Q: What does collision-limit rate theory on ωB97M-V//ωB97X-D3(BJ) give for the gas-phase protolysis Rh(hfac)(CO)2 + (CH3)3CNH2 → Rh((CH3)3CNH)(CO)2 + Hhfac (Hhfac: hexafluoroacetylacetone (enol), hfac: hexafluoroacetylacetonate) (remark: this method missed its lab check on rates; no saddle was found, and the real rate may be far lower)?
A: The decadic logarithm of an upper limit on the reaction rate constant in cm³ per molecule per second at 100 °C in the high-pressure limit is -30.7, the decadic logarithm of an upper limit on the reaction rate constant in cm³ per molecule per second at 200 °C in the high-pressure limit is -25.9, the decadic logarithm of an upper limit on the reaction rate constant in cm³ per molecule per second at 300 °C in the high-pressure limit is -22.8 and the decadic logarithm of an upper limit on the reaction rate constant in cm³ per molecule per second at 400 °C in the high-pressure limit is -20.6.

Task: estimate the r2SCAN on r2SCAN+rVV10 geometries result for a surface Si atom (bonded to 4 Ni, and to N of the adsorbate; level with the adsorbate-free surface's top heavy atom) beside intact adsorbed pyrrole on bare NiSi (010) substrate (Pnma axes, b < a, c) (adsorption density 0.89 nm⁻²) (remark: the thin slab distorts; the surface is metastable, as it has a lower form).
Answer: Bader atomic charge q(Si) in the electronic ground state 0.81 e and Si Bader charge (core-hole state, incl. hole charge) 0.10 e

Task: estimate the rev-vdW-DF2//r2SCAN+rVV10 result for the ligand transfer F* + Hacac → acac* + HF, which hands acac to the added Hf atom (originally bonded to 6 F) on HfF4 (100) with one HfF4 unit added (1.52 nm^2 surface supercell) (remark: r2SCAN+rVV10 missed its lab check on barriers; a higher saddle may lie on the way; a lower path may exist).
Answer: activation energy from the adsorbed state 1.58 eV, relative energy of the transition state, with the separated reactants as zero -0.10 eV and backward barrier from an intermediate 1.31 eV

Q: What does transition-state theory on r2SCAN+rVV10 give for the reaction O-SnCl3* + NH3 → O-SnCl2(NH2)* + HCl (co-reactant's ligand exchange; following O-H* + SnCl4 → O-SnCl3* + HCl; the grafted Sn is bonded to one O of the surface) on α-cristobalite SiO2(101) slab with 4.9 single Si–OH groups per square nanometer of surface (slab area 1.63 nm² per cell) (remark: this method missed its lab check on barriers; a lower path may exist; the products lie above the transition state)?
A: The log10 reaction rate (s⁻¹ per free site, from the gas, 1 Torr, 400 °C) is 1.7, the log10(k/s⁻¹) from the adsorbed state at 100 °C is -4.6, the log10(k/s⁻¹) from the adsorbed state at 200 °C is -1.1, the log10(k/s⁻¹) from the adsorbed state at 300 °C is 1.2 and the log10(k/s⁻¹) from the adsorbed state at 400 °C is 2.8.

Task: estimate the DD-PBE0 on HSE06 geometries result for Ta on Sn's site next to Zn on Sn's site in rutile SnO2 (space group P42/mnm) (charge 0, spin 1/2, about Cs symmetry, nucleus: Sn with 6 O at 2.01 to 2.08 Å, 4.7 Å from the atom with the most spin).
Answer: Voronoi atomic spin population ρ 0.000 electrons

Task: estimate the rev-vdW-DF2 on r2SCAN+rVV10 geometries result for single V atom on unsupported 1H-phase MoSe2 monolayer with a pore left by removing one Mo and its full shell of six Se (remark: the same calculation in r2SCAN+rVV10 missed its lab check; includes a lasting relaxation of the sheet; the empty opening is metastable).
Answer: binding energy at the most stable site, relative to the free atom (positive = bound) 7.08 eV and ΔE_min (ref. adatom on pristine sheet) -4.92 eV

Task: estimate the r2SCAN with half a core hole result for an O atom (neighbours Ga at 1.83 Å (which has 4 O), Zn at 2.04 Å (4 O), In at 2.13 Å (5 O), Zn at 2.32 Å (4 O); 2.01 Å from the defect) at an O vacancy (charge +2; the missing O was bonded to 1 In, 1 Ga and 2 Zn; nearest metals Zn at 1.9 Å, In at 2.4 Å, Zn at 2.8 Å, Ga at 2.8 Å and Ga at 3.6 Å) in amorphous InGaZnO_x (In/Ga/Zn molar ratio 2/1/1) (spectral broadening 1 eV, measured ZnO peak used as the energy calibration standard) (remark: not checked against measurements; a learned potential made the glass; includes a lasting rearrangement of the glass).
Answer: X-ray absorption cross-section σ at O K-edge peak 1 of 3 1.46 Mb, O K-edge XAS peak cross-section (peak 2 of 3) 0.93 Mb and O K-edge XANES intensity at the top of peak 3 of 3 (as a cross section) 0.42 Mb

Task: estimate the harmonic transition-state theory on RPBE//rev-vdW-DF2 result for the reaction WCl6* + Si* → WCl5* + SiCl* on Si-terminated tetragonal WSi2(112) precovered with 14.5 Si per nm² (1.24 nm² cell) (remark: the surface itself rearranges; the layer rearranges into a lower form than its reference; the search may have missed a lower arrangement of the layer).
Answer: log10(k_rev/s⁻¹) at 300 °C, per site at unit coverages -5.0

Q: What does LAK on r2SCAN geometries give for an O atom (bonded to 2 In and 2 Zn; 3.19 Å from the defect) at interstitial H (charge -1; as H on metal; nearest metals Zn at 1.7 Å, Zn at 1.8 Å, In at 2.9 Å, Zn at 3.0 Å and Zn at 3.2 Å) in amorphous ternary oxide containing indium and zinc in a mole ratio of 1 to 2 (remark: such values missed their lab check; a learned potential made the glass; usually not the lowest form at this charge)?
A: The ¹⁷O quadrupolar coupling constant C_Q is -2.33 MHz.

Task: estimate the r2SCAN with semicore states result for an O atom (bonded to 1 In and 2 Ga at 1.83 to 2.28 Å) in amorphous InGaZnO_x (In/Ga/Zn molar ratio 1/2/1) (defect-free quenched configuration #8) (remark: such values missed their lab check; a learned potential made the glass).
Answer: ¹⁷O quadrupolar coupling constant C_Q 4.56 MHz

Task: estimate the r2SCAN+rVV10 on rev-vdW-DF2 geometries result for an ordered monolayer of the amine C6H7N (R-NH2 → RNH2*, R = phenyl) on bare Re(0001) surface (areal density 5.08 nm⁻², 2-molecule supercell) (remark: not checked against measurements; not every molecule is bonded to the surface).
Answer: monolayer formation energy per molecule from the uncoated substrate and the vapor (negative values favorable) -1.08 eV

Q: What does rev-vdW-DF2 give for an ordered monolayer of the thiol C11H22S (R-SH → RS* + ½ H2, R = undec-10-enyl) on bare Cu(100) surface (remark: this kind of calculation missed its lab check; without the metal adatoms that real thiolates bind)?
A: The packing density with the lowest energy per molecule among 3.94, 4.51 and 5.26 is 3.94 molecules/nm².

Task: estimate the r2SCAN with HSE06 band edges result for Cd on Sc's site in ScAl7N8 (space group Cm) (an ordered alloy, in the growth that favours it most, with chemical potentials relative to the elements of 0 eV for Cd and -3.33 eV for Sc) (remark: the host itself is unstable; the chemical potentials are unsure; an unsure finite-size correction; not checked against measurements).
Answer: defect formation energy of the +3 charge state for EF at the valence band edge 3.43 eV

Task: estimate the r2SCAN+rVV10 result for the band of the skeletal bend at CH bonded to two C and Ru (2 modes per cell) at the reacting site after the step Ru(chd)(CO)3 → Ru(chd)(CO)2* + CO (chd = 1,3-cyclohexadiene) on hydroxylated alpha-Al2O3 (0001) carrying 15.3 × 10¹⁴ bridging OH/cm² (supercell cross-section 1.4 nm²) (remark: such values missed their lab check in r2SCAN+rVV10; the product may have lower forms).
Answer: lower end of the band's harmonic frequency range 599 cm⁻¹ and harmonic wavenumber of the highest mode in the band 633 cm⁻¹

Q: What does r2SCAN with a full core hole give for an O atom (neighbours Ga at 1.84 Å (which has 4 O), Ga at 1.84 Å (4 O), In at 2.16 Å (6 O); 3.86 Å from the defect) at an O vacancy (charge 0; the missing O was bonded to 1 In and 2 Ga; nearest metals Ga at 1.4 Å, In at 1.9 Å, Ga at 2.2 Å, In at 3.6 Å and Ga at 3.7 Å) in amorphous ternary oxide containing indium and gallium in a mole ratio of 1 to 1 (spectral broadening 1 eV, measured ZnO peak used as the energy calibration standard) (remark: such values missed their lab check; a learned potential made the glass)?
A: The onset energy of the oxygen K-edge NEXAFS spectrum at the 0.25 Mb level is 532.24 eV, the centre of gravity of the oxygen K-edge X-ray absorption spectrum over 528–548 eV is 539.06 eV, the position of the 1st of 4 absorption peaks at the O K edge is 533.8 eV, the O K-edge NEXAFS peak energy (2nd peak out of 4) is 537.6 eV, the energy position of peak 3 of 4 in the O K-edge absorption spectrum is 542.0 eV and the O K-edge XANES peak energy (peak 4 of 4) is 546.3 eV.

Q: What does r2SCAN ΔSCF on r2SCAN+rVV10 geometries give for an F atom (bonded to 3 Co of the surface) of reacted CF2 (split into CF (on Co) and F (on Co)) on clean Co(0001) surface (adsorption density 1.19 nm⁻²) (remark: not checked against measurements; other products may be lower)?
A: The F 1s binding energy shift relative to F bonded to C in gas-phase CF2 (work function of the adsorbate-free surface added) is -6.67 eV, the F 1s BE shift, initial-state part (adsorbate-free surface WF added, reference: F bonded to C in gas-phase CF2) is -2.23 eV and the electronic relaxation part of the work-function-corrected fluorine 1s XPS shift vs. F attached to C in CF2 vapour (Φ of the adsorbate-free surface added) is -4.44 eV.